Computed values

r²SCAN predicts that C on Al's site next to Mg on Al's site in alpha-Al2O3 (R-3c) (charge 0, C1 symmetry, local vibrational mode: the highest of 3, mainly a stretch of O-C) (remark: its lab check passed, but had no case like this) has a harmonic isotopic shift Δν relative to ¹²C on ¹³C labeling of the defect's C atom of -42.5 cm⁻¹ and a ¹⁶O → ¹⁸O isotope shift of the harmonic frequency for an O atom 1.27 Å from the defect C atom of -15.1 cm⁻¹.
r²SCAN gives a Zn atom (bonded to 4 O; 2.99 Å from the defect) at an O vacancy holding one H (charge +1; as H on metal; the missing O was bonded to 2 In and 1 Zn; nearest metals In at 1.9 Å, In at 2.0 Å, In at 3.2 Å, Zn at 3.4 Å and In at 3.4 Å) in low-density amorphous InGaZnO4 (5.53 g/cm³) (remark: not checked against measurements; a learned potential made the glass; includes a lasting rearrangement of the glass; without the cell's charged background, about 0.2 eV higher per unit of positive charge; with the core hole its sign may differ) an initial-state chemical shift of the Zn 1s binding energy from its mean in the defect-free film of -0.19 eV and a Zn 1s binding energy shift without final-state effects, relative to the same atom in the absence of the defect of -0.33 eV.
r²SCAN predicts that aluminum nitride (P63mc) (wurtzite-type, sheared along [1-100] on (0001) with the remaining stresses relaxed to zero) has a linear-elastic shear modulus of 124 GPa.
HSE06 ΔSCF on r2SCAN+rVV10 geometries gives an F atom (in F5Mo; bonded to Mo; 2.1 Å above the adsorbate-free surface's top heavy atom; one of 4 alike) of reacted MoF6 (split into F5H2MoN (with NH2 from the slab, with no bond to the surface) and F (on Si)) on β-Si3N4 (0001) facet functionalized with NH2 at 6.0/nm² and NH at 6.0/nm² (coverage = 0.67/nm2) (remark: its lab check passed, but had no case like this; other products may be lower; less sure, as electrons probably drifted into a level that the hole pulls down) a F 1s binding energy (referenced to the vacuum level of the adsorbate-free surface, calibrated to one measured line) of 689.05 eV.
binary-encounter-Bethe (BEB) theory on Hartree-Fock orbitals with an ωB97M-V threshold gives gaseous Re(OH)4 (name: tetrahydroxorhenium) (remark: not checked against measurements; its ionization threshold is unsure; Hartree-Fock's electronic state may differ from DFT's) a total electron impact ionisation cross-section at 70 eV of 11.1 Å², a total electron impact ionisation cross-section at 100 eV of 11.4 Å², a total electron impact ionisation cross-section at 200 eV of 9.77 Å², a total electron impact ionisation cross-section at 500 eV of 6.12 Å² and a total electron impact ionisation cross-section at 1000 eV of 3.81 Å².
r2SCAN+rVV10 predicts that the reaction In(CH3)3(g) → In(CH3)2* + CH3* (dissociative adsorption; In(CH3)2 goes to the N rest atom and CH3 to the Ga adatom) at an adatom and the nearest rest atom (bare Ga and bare N) on bare GaN(000-1)-2×2 surface with Ga adatoms (1.05 nm² surface cell) (remark: this method missed its lab check on barriers; no saddle was found) has a forward barrier from the beginning of the reaction path of 0.00 eV.
RPBE//r2SCAN+rVV10 predicts that the etch step (*O)3Si(OH) + H2O(g) + NH3(g) → (*O)2Si(OH)2 + *OH + NH3(g) (H2O breaking the Si-O back bond, with NH3 as the proton's relay) on amorphous SiO2 slab terminated with OH at an areal density of 4.1 nm⁻² (Si site with initial Si-O bond lengths of 1.59, 1.62, 1.64 and 1.65 Å, cleavage of the 1.62 Å bond, 1.45 nm² surface cell) (remark: not checked against measurements; one patch of a glass that a learned potential made; one site of one small amorphous model; the surface is metastable, as it has a lower form) has a ΔE_ads of the co-adsorbed reactant pair (negative if favorable) of -0.97 eV, a ΔE (separated reactants → separated products) of 0.68 eV, an energy of the separated products relative to the separated reactants for the best site found of -1.04 eV and an adsorbed product complex energy with respect to the isolated reactants of 0.38 eV.
r2SCAN on r2SCAN+rVV10 geometries predicts that a vacuum-separated ZrO2 (201) slab containing 8 cation planes and constructed from the antipolar orthorhombic structure (space group Pbca) (indexing cell 10.1 Å × 5.3 Å × 5.1 Å, H2O uptake of 3 per 75 Å² per side) (remark: the same calculation in r2SCAN+rVV10 missed its lab check) has a surface energy σ (mean of both faces, relative to the crystal and free H2O at 0 K) of 0.50 J m⁻² and a ΔE_ads per H2O vs. the bare slab (exothermic if negative) of -1.615 eV.
r²SCAN gives a Zn atom (bonded to 5 O; to 4 O without the defect; 3.96 Å from the defect) at interstitial H (charge -1; as H on metal; nearest metals In at 2.0 Å, In at 2.1 Å, In at 2.3 Å, Zn at 2.8 Å and Ga at 3.4 Å) in amorphous 5:1:3 indium-gallium-zinc oxide (remark: such values missed their lab check; a learned potential made the glass; usually not the lowest form at this charge) a ⁶⁷Zn quadrupole coupling C_Q (eQV_zz/h) of -10.9 MHz and an EFG tensor asymmetry of 0.44.
r2SCAN+rVV10 predicts that an O vacancy near the interface of amorphous HfO2 on amorphous Al2O3 (0.9 Å into the amorphous HfO2 from interface 1, total charge 0, reaction: among the atoms of the O vacancy + H2, a step that breaks Hf-H, Hf-H and Al-H and forms Hf-H, Hf-H and Al-H) (remark: one path at one site in one model; a more direct path may be much lower; not checked against measurements) has an energy barrier from the initial state to the transition state of 1.79 eV and a barrier height for the reverse reaction of 1.79 eV.
r²SCAN predicts that the Σ3 (110) twist grain boundary in rock-salt TiN has a minimum N–N separation of 2.81 Å, a minimum N-Ti distance of 1.95 Å and a minimum Ti–Ti separation of 2.82 Å.
ωB97M-V//r2SCAN+rVV10 gives the reaction Zr* + 4 F* + 3 Zn(C2H5)2(g) → Zr vacancy + ZrF(C2H5)3(g) + 3 ZnF(C2H5)(g) at a top Zr atom (originally bonded to already come out onto the surface, 6.4 Å from its site, and has 6 F) on F-covered monoclinic ZrO2(-111), 18.0 F atoms/nm² (for a reconstructed variant of the surface, lateral cell area 1.33 nm²) (remark: r2SCAN+rVV10 missed its lab check on which materials etch; the surface has many rebuilt forms, and lower ones may exist; the surface is metastable, as it has a lower form) an overall reaction energy per atom removed of 6.27 eV.
ωB97M-V/SMD//B3LYP-D4 predicts that the transition state in the aqueous cleavage of the Ti-N bond of Ti(OOH)(OH)2-NHTi(OH)3 (a cluster model of titanium nitride in peroxide) by OH⁻ (3 further explicit waters, etchant at 1 mol/L, hydrolysis; at this point: Ti-N breaks) has a Wiberg bond index (WBI) for the Ti-N bond to the departing group of 0.07, an IAO partial charge of the central Ti of 1.37 e and a net atomic charge of the leaving N from IAO population analysis of -0.96 e.
ωB97M-V/SMD//B3LYP-D4 predicts that the transformation of H2O2 plus GeH2(OH)(SiH3) into H2O plus GeH(OH)2(SiH3) under aqueous conditions (purely implicit solvation in pure water, undissociated molecules at 1 M) (remark: checked against only a few measurements) has a ΔG_rxn at 25 °C of -375.3 kJ/mol and an electronic energy change of the reaction of -392.7 kJ/mol.
ωB97M-V/SMD//B3LYP-D4 gives the aqueous cleavage of the Si-N bond of Si(NHSiH3)2F-NHSiH3 (a cluster model of silicon nitride) by NH2O⁻ (3 further explicit waters, etchant at 1 mol/L, associative path) (remark: this method missed its lab check; the vibrations don't confirm a saddle) a Gibbs free energy of the first transition state (Si-O bond formation) relative to the separated reactants at 25 °C of 25.8 kJ/mol.
optB88-vdW on rev-vdW-DF2 geometries gives an ordered monolayer of the sulfonic acid C8H18O3S (R-SO3H → RSO3* + ½ H2, R = octyl) on pristine Co(0001) (molecular coverage 3.17 nm⁻², 1 per periodic cell) (remark: not checked against measurements) a ΔE_rxn per molecule (vs uncoated surface + gas, negative if favourable) of -2.21 eV.
binary-encounter-Bethe (BEB) theory on Hartree-Fock orbitals with an ωB97M-V threshold predicts that gaseous Si(SH)4 (name: tetrakis(sulfanyl)silane) (remark: not checked against measurements) has a total electron impact ionisation cross-section at 10 eV of 0.0844 Å², a total electron impact ionisation cross-section at 12 eV of 1.12 Å², a total electron impact ionisation cross-section at 15 eV of 3.66 Å², a total electron impact ionisation cross-section at 20 eV of 8.24 Å², a total electron impact ionisation cross-section at 30 eV of 13.9 Å² and a total electron impact ionisation cross-section at 50 eV of 17.9 Å².
HSE06 predicts that one H substituting for O in amorphous In-Ga-Zn oxide (In:Ga:Zn = 10:1:1) (averaged over sites) (remark: a learned potential made the glass; not checked against measurements; in r2SCAN it would probably ionise first at some sites) has an Ea,min of the single hop from H on metal to hydroxyl, q = +1 of 1.12 eV and a smallest activation energy for an elementary H jump between metal cations, charge state +1 of 1.63 eV.
RPBE ΔSCF on r2SCAN+rVV10 geometries gives a C atom (in C2H5; bonded to 3 H and C; one of 2 alike) of reacted GaEt3 (split into C2H5Ga (on Ni) and 2 × C2H5 (on Si)) on clean (010)-oriented NiSi surface (Pnma convention, b shorter than a and c) (coverage = 0.89/nm2) (remark: its lab check passed, but had no case like this; the thin slab distorts; the surface is metastable, as it has a lower form; other products may be lower) a BE(C 1s) relative to the Fermi edge with single-line experimental calibration of 284.43 eV.
r2SCAN+rVV10 gives 4-layer WS2 with AbA BcB CaC AcA stacking (stacking order: bottom → top, anions: uppercase) a perpendicular separation of neighbouring atomic planes across the gap between layers 1 and 2 from the bottom of 3.129 Å, a perpendicular separation of neighbouring atomic planes across the gap between layers 2 and 3 from the bottom of 3.121 Å and a perpendicular separation of neighbouring atomic planes across the gap between layers 3 and 4 from the bottom of 3.137 Å.
PBEsol gives wurtzite AlN alloyed with Er at 41.7% of the cation sites (cell and ions relaxed to zero stress, one Al28Er20N48 SQS cell, single ferroelectric domain) (remark: the same calculation in r2SCAN+rVV10 missed its lab check) a d33 piezoelectric coefficient of 28.3 pm/V, a d31 piezoelectric coefficient of -11.7 pm/V, a d15 piezoelectric coefficient of -4.8 pm/V and a film piezoelectric modulus d33,f under substrate clamping, along c of 12.57 pm/V.
ωB97M-V//PBE0-D3(BJ) predicts that gaseous ScI (remark: spin-contaminated; a ground state's spin is unsure) has a ΔEST (ET − ES) of 1.1 kJ/mol.
optB88-vdW//rev-vdW-DF2 gives the dissociation of Rh(acac)(CO)2* into Rh(CO)2* and acac* on the Rh(111) surface (acac: acetylacetonate) (remark: the same calculation in rev-vdW-DF2 missed its lab check; the barrier may be too low, as DFT didn't follow the whole path; DFT didn't follow the whole path) a forward barrier Ea,fwd, referenced to the adsorbed reactant of 0.98 eV and a transition-state energy referenced to the vapor-phase reactant of -2.29 eV.
HSE06 gives one H substituting for O in amorphous In-Ga-Zn oxide (In:Ga:Zn = 1:3:6) (averaged over sites) (remark: a learned potential made the glass; not checked against measurements) an Ea,min of the single hop from H on metal to hydroxyl, q = +1 of 1.26 eV and a smallest activation energy for an elementary H jump between metal cations, charge state +1 of 1.48 eV.
rev-vdW-DF2 gives adsorbed CH2C on Ru(10-15) (remark: this method missed its lab check) an E_form using CH4 gas and H2 gas as references of 1.14 eV.
r2SCAN+rVV10 gives wurtzite Zn0.67Mg0.33O with Zr on 2.08% of the cation sites and compensating vacancies on 2.08% of the cation sites (stress-free, one quasi-random Zn30Mg16ZrO48 cell, single domain) (remark: not checked against measurements) a C11 of 197 GPa, a C12 of 121 GPa, a C13 of 105 GPa, a C33 of 134 GPa and a C44 of 43 GPa.
HSE06 gives substitutional Al on an Ga site with added F near the amorphous Al2O3/amorphous InGaZnO4 interface (at a depth of 2.2 Å in amorphous InGaZnO4 from interface 1) (remark: one site in one model; includes a wider rearrangement of the stack; an unsure charge correction; not checked against measurements) an Eb(F) referenced to F interstitial 6.3 Å inside a-InGaZnO4, bound > 0, EF = midgap of a-InGaZnO4 of 0.01 eV.
rev-vdW-DF2 predicts that the SiHCl3 adsorbate on the Si termination of hexagonal MoSi2(10-11) has a zero-point energy change on adsorption (ΔZPE) of 0.02 eV, a Bader charge on the adsorbate (net) of -0.04 e, a work function change upon adsorption at one adsorbate per 1.07 nm² of -0.37 eV and an ω_max of the adsorbate (harmonic) of 2233 cm⁻¹.
transition-state theory on optB88-vdW//r2SCAN+rVV10 predicts that the reaction Hf(NMe2)4 → HfC8H24N4(H)* (in which the surface's O-H bond parts, with what it took from the surface in brackets; Hf(NMe2)4 = tetrakis(dimethylamido)hafnium) at a full inhibitor layer of 1,2,4-triazole (bound by triazole + OH* → C2H2N3* + H2O; 4.2 per nm²) on amorphous HfO2 with 6.7 OH per nm² (1.19 nm² cell, gas at 10 Pa) (remark: not checked against measurements; one patch of a glass that a learned potential made; the product can fall back, so it assumes a further step that takes 1 s; with estimated vibrations) has a log10 of net reaction events per site per second at 150 °C, disregarding competing reactions of 3.9, a log10 of net reaction events per site per second at 250 °C, disregarding competing reactions of -0.4 and a log10 of net reaction events per site per second at 350 °C, disregarding competing reactions of -3.7.
r2SCAN+rVV10 gives the reaction Si-O + HCl → Si-Cl + H-O of one molecule with one Si-O bond in phosphosilicate glass with one P to eight Si (modelled as Si32P4O74) (at one 1.63 Å bond picked for a low transition state, with the attacked Si bonded to 4 O, and the leaving O to 2 Si at an angle of 137° to the bond) (remark: barely checked against measurements; the glass is a bond-switching model; probably about 0.2 eV too low, to judge by coupled cluster on molecules; the highest of 2 saddles) a transition-state energy relative to the gas-phase molecule and pristine glass of 0.68 eV and a transition-state energy above the molecule's lowest state beside the bond of 1.12 eV.
r2SCAN + harmonic transition-state theory gives a Ga dangling bond (backed by two As and one O) near the interface of Al2O3 on cation-terminated In0.5Ga0.5As(001) (0.5 Å into the In0.5Ga0.5As from interface 2, the lower cation-terminated (001) face of In0.5Ga0.5As against Al2O3, total charge 0, reaction: Ga• + HCl → Ga-Cl + H) (remark: one path at one site in one model; the dangling bond's spin starts on another atom; the released atom ends up bonded, not free; the products have a lower arrangement; only H's modes are counted; no tunnelling; not checked against measurements) a factor by which the reverse reaction is faster with hydrogen than with deuterium at 125 °C of 2.9 and a factor by which the reverse reaction is faster with hydrogen than with deuterium at 400 °C of 2.0.
RPBE on r2SCAN+rVV10 geometries gives single W atom on freestanding 1H-WS2 monolayer with two adjacent S column vacancies (four S atoms missing) (remark: not checked against measurements; leaving the opening costs more) an energy barrier for passing through the monolayer from the landing site of 2.23 eV.